DFT results

| Formula | Symmetry | Functional | Remark | Enthalpy of mixing ΔH<sub>mix</sub> from the P-4m2 end members K<sub>2</sub>NaLiTe<sub>2</sub> and K<sub>2</sub>NaLiSe<sub>2</sub> [meV atom⁻¹] |
|---|---|---|---|---|
| orthorhombic ordered KNa<sub>0.5</sub>Li<sub>0.5</sub>Te<sub>0.5</sub>Se<sub>0.5</sub> | I2<sub>1</sub>2<sub>1</sub>2<sub>1</sub> | r²SCAN+D4 | doubtful: it includes the strain energy of another functional's geometry | 11.96 |